First-principles data

compound  space group  case  method  result
ZrNb3Si2C6  P3m1  -  DFT-r2SCAN  a-axis lattice constant 3.309 angstrom; c lattice constant 16.79 angstrom
YHf2Zr  Pmm2  W substituting for Hf (next to 6 Hf, 2 Y and 4 Zr), 6.25% W  DFT-r2SCAN  a-axis lattice constant 3.278 angstrom; lattice parameter b 5.165 angstrom; c lattice constant 5.749 angstrom; mean distance between the dopant and its 12 nearest neighbours 3.211 angstrom; change in average atomic volume -1.274 %